Calculated properties

C11H7Cl2NS (P21) by r2SCAN+rVV10 → shear elastic modulus 5.3 GPa, Young's modulus E 13.8 GPa, Poisson's ratio 0.31, mass density 1.67 g/cm3, hydrostatic bulk modulus 11.7 GPa, universal anisotropy factor A_U 1.9